## Ge(100)-(2×1) slab with one SH at the same end of every dimer in a row and one H at the opposite end, N atom (in C6H18HfN3; bonded to 2 C and Hf; one of 3 alike) of the adsorbed product of the step S-H* + Hf(NMe2)4 → S-Hf(NMe2)3* + HNMe2, areal coverage of 0.78 per square nanometer
PBEsol ΔSCF on r2SCAN+rVV10 geometries results
remark: not checked against measurements; the product may have lower forms
N 1s XPS peak shift in binding energy, with N bonded to 2 C and one Hf in vapor-phase Hf(NMe2)4 set to zero: -0.07 eV

## polar orthorhombic ZrO₂ (space group 29) with cation-site Mg at 6.25% and compensating O vacancies on 3.12% of the O sublattice, epitaxial constraint: polar phase (111), biaxial strain 0%, orientation of lowest energy for this phase, 1 SQS, Zr₃₀Mg₂O₆₂
r2SCAN results
remark: not checked against measurements
smallest pseudocubic lattice constant: 5.064 Å
intermediate pseudocubic lattice constant: 5.108 Å
longest pseudocubic lattice parameter: 5.250 Å

## amorphous In-Zn-O with In:Zn = 1:2, Zn atom (with a share of the trapped electrons; neighbours O at 1.98, 2.02 and 2.06 Å; nearest metal In at 2.71 Å; 1.79 Å from the defect) at an O vacancy with one H 3.9 Å away (charge -1; as H on metal; the missing O was bonded to 1 In and 3 Zn; the metals nearest to the vacant site are In at 1.7 Å, Zn at 1.8 Å, In at 2.4 Å, In at 2.5 Å and Zn at 3.2 Å)
HSE06 ΔSCF on r2SCAN geometries results
remark: not checked against measurements; a learned potential made the glass; it may ionize in a larger cell; metals trap two of the electrons, and in HSE06 such forms are almost never as stable as charge +1; includes a lasting rearrangement of the glass; without the cell's charged background, about 0.2 eV higher per unit of positive charge
Zn 2p binding energy relative to the average for zinc in the defect-free film: 0.13 eV

## oxygen vacancy in amorphous In–Mg–Zn–O (In:Mg:Zn = 3:1:2)
DD-PBE0 results
remark: a learned potential made the glass; not checked against measurements
standard deviation over sites of the lowest single-hop vacancy migration barrier, charge +2: 0.31 eV

## Si, Se at a substitutional site neighboring Al at a substitutional site, total spin moment of 0 μB in the +1 charge state and 1 μB in the 0 charge state
DD-r2SCAN results
remark: such values missed their lab check
E_rel (q = +1, from the q = 0 geometry): 0.05 eV
Huang–Rhys factor S for relaxation in charge state +1 from the geometry of charge state 0: 2.4
effective phonon energy ħΩ in charge state +1, along the +1/0 configuration coordinate: 22 meV
E_rel (q = 0, from the q = +1 geometry): 0.05 eV
Huang–Rhys factor S for relaxation in charge state 0 from the geometry of charge state +1: 2.2
effective phonon energy ħΩ in charge state 0, along the +1/0 configuration coordinate: 21 meV

## ZnSe, substitutional Sn on the Zn site, charge +2, atom: Se with 3 Zn at 2.55 Å and 1 Sn at 2.56 Å, 2.6 Å from the defect
HSE06 ΔSCF on r2SCAN geometries results
remark: such values missed their lab check, which had only other elements
Se 3d core-level shift relative to the perfect crystal: 1.33 eV

## amorphous 10:1:1 indium-gallium-zinc oxide, O atom (neighbours In at 2.13 Å (which has 6 O), In at 2.16 Å (6 O), In at 2.28 Å (6 O), In at 2.30 Å (6 O)), quenched sample no. 6, free of defects, convolved with a 1 eV broadening function, energies calibrated on the observed peak of ZnO
LAK with a full core hole on r2SCAN geometries results
remark: not checked against measurements; a learned potential made the glass
O K-edge absorption intensity at the top of peak 1 of 3 (as a cross section): 1.00 Mb
σ_abs at O K-edge peak 2 of 3: 0.69 Mb
σ_abs at the 3rd of 3 O K-edge peaks: 0.72 Mb

## N₂H₄* dissociation into NH₂NH* + H* on the Mo(110) surface at an acac coverage of 2.3 nm⁻², 1.75 nm² cell, acac: acetylacetonate
optB88-vdW//rev-vdW-DF2 results
remark: the same calculation in rev-vdW-DF2 missed its lab check on clean surfaces' barriers; the layer has a lower arrangement that the search missed; any barrier to entering the layer is left out
apparent activation barrier, referenced to the gas-phase reactant: -0.79 eV

## 4H-SiC, C interstitial neighboring substitutional vanadium on the Si site, 4H polytype, charge +1, spin 1, on the quasi-cubic site of Si, about C3v symmetry, nucleus: C with 1 C at 1.32 Å and 1 V at 1.75 Å, part of the defect, 1.75 Å from the atom with the most spin
r2SCAN on HSE06 geometries results
remark: the ground state is unsure
net unpaired spin inside the atomic Voronoi polyhedron: 0.435 electrons

## CH₂CCHN* → CH₂CCN* + H* step on the (101) face of Al/Cu-terminated θ-CuAl₂
optB88-vdW//rev-vdW-DF2 results
remark: the same calculation in rev-vdW-DF2 missed its lab check; the surface itself rearranges
barrier height from the adsorbed reactant to the transition state: 1.42 eV

## gas-phase dissociative ionization e⁻ + MnCp(CO)(PH3) → MnCp(PH3) + CO⁺ + 2 e⁻
PBE0-D3(BJ)//ωB97X-D3(BJ) results
remark: not checked against measurements; a ground state's spin is unsure
thermodynamic energy threshold E_thr at 0 K: 15.23 eV

## W on Hf's site near the interface of amorphous HfO2 on monolayer WSe2, 3.4 Å into the amorphous HfO2 from interface 1, at a site bonded to 6 O
HSE06+D3(BJ) results
remark: one site in one model; one charge is only metastable; the glass itself may hold the carrier; this method missed its lab check; includes rebonding
unrelaxed -2 → -1 transition level above the valence band of monolayer WSe₂: 1.32 eV
relaxation energy after the vertical transition from charge -2 to -1: 1.29 eV
ΔQ (-1/-2): 13.0 amu^½ Å

## a-HfO₂-coated a-In₃GaZn₂O₈, Hf atom (bonded to 6 O at 2.04 to 2.20 Å; 2.4 Å from the defect's centre; 1.3 Å into the amorphous HfO2 from the interface) at an O vacancy (charge 0; 0.7 Å into the amorphous In3GaZn2O8 from the interface) in a stack
HSE06 ΔSCF results
remark: atoms' shifts narrowly missed their lab check; one small model of the interface; the frozen core made Hf's shifts 21% too large in test molecules
Hf 4f core-electron binding energy shift (ΔCEBE), zeroed at the interior average of the amorphous HfO₂ film without the defect: -0.16 eV

## HfZrO₄ (Pc), substitutional Mg on the Hf site neighboring substitutional La on the Hf site, polar orthorhombic phase, Hf and Zr in alternate (001) planes, charge 0, spin 1/2, about C1 symmetry, nucleus: Zr with 7 O at 2.04 to 2.30 Å, 2.1 Å from the atom with the most spin
r2SCAN on HSE06 geometries results
remark: a lower, rearranged state exists; the isotropic part is numerically unsure by about 3 MHz; the isotropic part lacks core polarization; in a test radical the isotropic part was over 25% off the all-electron value
⁹¹Zr Fermi contact term A_iso: 8.65 MHz

## AlAs, substitutional B on the As site, charge state 0, 2 unpaired spins, defect concentration 1e20 cm⁻³
r2SCAN + T-matrix and Boltzmann transport results
remark: this method missed its lab check; leaves out scattering by the defect's spin or reorientation; rough, as its electronic state depends on the k-points; sensitive to a small gap between the defect's levels
phonon thermal conductivity at 300 K with mean free paths limited to 20 nm by boundary scattering: 6.09 W/m-K
phonon thermal conductivity at 300 K with mean free paths limited to 100 nm by boundary scattering: 11.0 W/m-K
phonon thermal conductivity at 300 K with mean free paths limited to 1000 nm by boundary scattering: 15.7 W/m-K

## GaSb, substitutional Si on the Sb site, charge -1, Td symmetry, local vibrational mode: the only one, 3-fold degenerate
RPBE at r2SCAN's lattice results
harmonic mode frequency ω (64-site supercell, Brillouin zone sampled at one point): 360 cm⁻¹

## the sublimation 1/2 Ti2(dmae)4(C2H4O2)2(s) → TiC10H24N2O4(g) (C2H4O2 has SMILES [O-]CC[O-]), molecular crystal, space group P-1, 1 formula unit per primitive cell
rev-vdW-DF2 results
remark: this method missed its lab check on differences between like compounds; this functional's sublimation energies depend on the pseudopotentials
energy of sublimation in the static-lattice approximation: 136.2 kJ/mol
molar enthalpy of sublimation at T = 298 K: 132.3 kJ/mol

## amorphous Ga-Zn-O with Ga:Zn = 2:1, O atom (bonded to 1 Ga and 3 Zn at 1.88 to 2.47 Å), sample 3, generated by quenching, no defect introduced
r2SCAN results
remark: such values missed their lab check; a learned potential made the glass
C_Q(¹⁷O): 3.34 MHz
asymmetry parameter of the nuclear quadrupole interaction: 0.76

## bare amorphous InGaZnO4, N atom (in C2H6N; bonded to 2 C, and to Ga of the surface) of the adsorbed product of the step Hf(NMe2)3* → Hf(NMe2)2* + NMe2* (earlier: Hf(NMe2)4 dissociates at its bond to NMe2), coverage 0.86 per nm²
r2SCAN on r2SCAN+rVV10 geometries results
remark: one small patch, and a learned potential made the glass; the product may have lower forms
Bader effective charge of nitrogen in the ground state: -1.26 e
atoms-in-molecules (AIM) charge on N with the core vacancy present and its charge counted: -1.18 e
gain in QTAIM electron population of the adsorbate due to the core hole (exaggerates the charge transfer): 0.29

## aqueous conversion of [In(C5H8NO2)(H2O)4]²⁺ (octahedral, singlet, ligand bound by 1 amine N and 1 carboxyl O) to [In(C5H9NO2)(OH)(H2O)5]²⁺ (pentagonal bipyramidal, singlet, ligand bound by 1 carboxyl O, protonated at amine N), balanced by liquid water; ligand, in any protonation state: L-prolinate
ωB97M-V/SMD//B3LYP-D4 with no outer waters results
remark: not checked against measurements
standard free energy change ΔG° at 25 °C: 22.8 kJ/mol

## transition state of the gas-phase abstraction Co(tmeda)Cl2 + NH2 → Co(CH3N(CH2)CH2CH2N(CH3)CH3)Cl2 + NH3, triplet path; tmeda: tetramethylethylenediamine
ωB97X-D3(BJ) results
length of the C-H bond being cleaved: 1.28 Å
C-H Mayer bond order (breaking bond): 0.63
length of the forming N–H bond: 1.38 Å
Mayer bond order between the bond-forming N and H atoms: 0.39

## amorphous Ga2O3, Ga atom (bonded to 4 O; 3.48 Å from the defect) at an O vacancy (charge +2; the missing O was bonded to 3 Ga; nearest metals Ga at 1.9 Å, Ga at 2.1 Å, Ga at 2.4 Å, Ga at 3.5 Å and Ga at 3.5 Å)
HSE06 on r2SCAN geometries results
remark: such values missed their lab check; a learned potential made the glass
nuclear quadrupole coupling constant C_Q of ⁷¹Ga: -13.5 MHz

## reaction HfI4(g) + 4 SiH3Cl(g) → HfSi2(s) + 2 SiCl2(g) + 6 H2(g) + 4 I(g)
r2SCAN+rVV10//rev-vdW-DF2 results
remark: this method missed its lab check, putting depositions too far uphill
reaction energy (electronic): 10.88 eV
Gibbs free energy of reaction at 200 °C and 1 bar partial pressure of each gas: 7.04 eV
Gibbs free energy of reaction at 300 °C and 1 bar partial pressure of each gas: 6.30 eV
Gibbs free energy of reaction at 400 °C and 1 bar partial pressure of each gas: 5.55 eV

## the reaction Ru(Me-amd)2(CO)2* → Ru(Me-amd)(CO)2* + Me-amd* on Al-terminated RuAl(100) precovered with 2.5 CH3 per nm², 1.61 nm² cell, Me-amd: N,N'-dimethylacetamidinate
r2SCAN+rVV10//rev-vdW-DF2 results
remark: the same calculation in rev-vdW-DF2 missed its lab check on clean surfaces' barriers; the barrier may be far too high, as the path may not begin at the reactant's lowest pose; DFT didn't follow the whole path
barrier height from the adsorbed reactant to the transition state: 0.93 eV